Computed values

Task: estimate the GGA-PBEsol result for tetragonal CaYSeS (P4/mmm) (3:3 superlattice).
Answer: E_f -2.05 eV atom⁻¹

Q: What does GGA-PBEsol give for monoclinic CrTi2HfN4 (Cm)?
A: The E_f is -1.60 eV atom⁻¹.